{"compound": "free-standing (111) slab of polar orthorhombic (Pca21) ZrO2 with 5 cation layers", "system": "polar axis c, with 4 × (O added as a peroxide) on each face per 46 Å² cell", "method": "one-shot HSE06 on r2SCAN+rVV10 orbitals and geometries", "remark": "not checked against measurements", "relative energy of the parent bulk polymorph, referenced to bulk monoclinic P21/c [meV per cation]": 62.4, "ionisation energy change ΔIE from the bare film (bulk band-edge reference, two-face average) [eV]": 0.52}
{"compound": "free-standing (101) slab of polar orthorhombic (Pca21) HfO2 with 8 cation layers", "system": "polar axis c, 1×2 cell, with 3 × (F⁻ added on the positive face and O replaced by F on the negative face) per 73 Å² cell", "method": "LDA on r2SCAN+rVV10 geometries", "remark": "not checked against measurements", "relative energy of the parent bulk polymorph, referenced to bulk monoclinic P21/c [meV per cation]": 48.6, "electron potential energy in vacuum outside the positive polar surface minus that outside the negative one [eV]": 1.11}
{"compound": "a free-standing (001) film of 6 cation layers cut from polar orthorhombic (Pca21) Hf0.5Zr0.5O2", "system": "polar axis c, Hf and Zr in alternate planes, with 4 H2O taken up on each face per 26 Å² cell, faces named by its polarization as cut", "method": "one-shot HSE06 on r2SCAN+rVV10 orbitals and geometries", "remark": "not checked against measurements", "relative energy of the parent bulk polymorph, referenced to bulk monoclinic P21/c [meV per cation]": 66.7}